Cu3Mo2O8(OH)2 (P-1) / Boltzmann equation in the hybrid HSE06 / mean width of the phonons, as a share of their frequency, in HSE06 at 300 K: 4.5 %
CuNbO3F (P-1), temperature: 300 / Boltzmann equation in the hybrid HSE06 / mean width of the phonons, as a share of their frequency, in HSE06 at 300 K: 2.1 % / share of the lattice thermal conductivity that is tunnelling between modes in HSE06 at 300 K: 7.21 %
CuGeAsTe (Pmn21), temperature: 300 / Boltzmann equation in the hybrid HSE06 / mean width of the phonons, as a share of their frequency, in HSE06 at 300 K: 1.1 % / share of the lattice thermal conductivity that is tunnelling between modes at 300 K by the Boltzmann equation in HSE06: 0.76 %
HfV2O6 (Pbcn), temperature: 300 / Boltzmann equation in the hybrid HSE06 / mean width of the phonons, as a share of their frequency, in HSE06 at 300 K: 2.2 % / share of the lattice thermal conductivity that is tunnelling between modes at 300 K by the Boltzmann equation in HSE06: 20.30 %
MgNiMn3O8 (Pmn21), temperature: 300 / Boltzmann equation in the hybrid HSE06 / mean width of the phonons, as a share of their frequency, in HSE06 at 300 K: 0.9 % / share of the lattice thermal conductivity that is tunnelling between modes at 300 K by the Boltzmann equation in HSE06: 2.34 %
malayaite (CaSnSiO5) / Boltzmann equation in the hybrid HSE06 / mean width of the phonons, as a share of their frequency, in HSE06 at 300 K: 9.7 %
Ti2VO4 (Cmmm), temperature: 300 / Boltzmann equation in the hybrid HSE06 / mean width of the phonons, as a share of their frequency, in HSE06 at 300 K: 1.2 % / share of the lattice thermal conductivity that is tunnelling between modes at 300 K by the Boltzmann equation in HSE06: 1.38 %
CuFeO3 (R-3) / Boltzmann equation in the hybrid HSE06 / mean width of the phonons, as a share of their frequency, in HSE06 at 300 K: 1.4 %
Y3GaTe2 (C2/m), temperature: 300 / Boltzmann equation in the hybrid HSE06 / mean width of the phonons, as a share of their frequency, in HSE06 at 300 K: 0.7 % / share of the lattice thermal conductivity that is tunnelling between modes at 300 K by the Boltzmann equation in HSE06: 4.35 %
Li4PbMnO6 (C2) / Boltzmann equation in the hybrid HSE06 / mean width of the phonons, as a share of their frequency, in HSE06 at 300 K: 8.0 %
Sc7In3N2 (I4/mmm), temperature: 300 / Boltzmann equation in the hybrid HSE06 / mean width of the phonons, as a share of their frequency, in HSE06 at 300 K: 0.7 % / share of the lattice thermal conductivity that is tunnelling between modes at 300 K by the Boltzmann equation in HSE06: 1.59 %
cryolite-type Na3CuF6 / Boltzmann equation in the hybrid HSE06 / mean width of the phonons, as a share of their frequency, in HSE06 at 300 K: 11.9 %
FeVO4-II, temperature: 300 / Boltzmann equation in the hybrid HSE06 / mean width of the phonons, as a share of their frequency, in HSE06 at 300 K: 2.3 % / share of the lattice thermal conductivity that is tunnelling between modes in HSE06 at 300 K: 4.79 %
pyrochlore Nd2Zr2O7 / Boltzmann equation in the hybrid HSE06 / mean width of the phonons, as a share of their frequency, in HSE06 at 300 K: 10.8 %
LiTlNiF6 (P42nm) / Boltzmann equation in the hybrid HSE06 / mean width of the phonons, as a share of their frequency, in HSE06 at 300 K: 8.5 %
K2MnV4O12 (P21/c) / Boltzmann equation in the hybrid HSE06 / mean width of the phonons, as a share of their frequency, in HSE06 at 300 K: 10.0 %